Calculated properties

The (110) surface plane of BaN2 (barium diazenide) (C2/c) (Ba termination above N and, on the other side, N termination above N) was studied in r²SCAN, where its mean surface energy equals 0.63 J/m² and its mean tensile surface stress averaged over directions equals -0.1 N/m. The As vacancy (VAs) in As5Co5Ta4 (I-4) (site 2c at 0 0.5 0.25, in the growth that favours it most) was studied in r2SCAN with HSE06 band edges (remark: further charges may be stable), where its formation energy with Fermi level at valence band top (charge +1) equals 3.21 eV, its formation energy with Fermi level at valence band top (charge 0) equals 4.40 eV, its formation energy with Fermi level at valence band top (charge -1) equals 5.76 eV and its formation energy with Fermi level at valence band top (charge -2) equals 7.35 eV. Within r²SCAN, Be substituting for Ga next to the Ga vacancy (BeGa–VGa) in monoclinic gallium sesquioxide (remark: Be_Ga–v_Ga(0) can rearrange into a lower defect; Be_Ga–v_Ga can rearrange into a lower defect) is found to have a transition level above valence band (0/-2) of 0.64 eV. The (10-10) surface plane of TiGe2 (titanium digermanide) (P6_222) (a half layer of Ti termination above 2 Ge) was studied in r²SCAN, where its tensile surface stress averaged over directions equals 0.6 N/m.